[B2GP-PLYP-D3(BJ)//ωB97X-D3(BJ)] gas-phase ion-pair formation e⁻ + CH3C≡CH → C2H⁻ + CH3⁺ + e⁻, parent molecule: propyne (remark: not checked against measurements): thermodynamic energy threshold E_thr at 0 K = 12.22 eV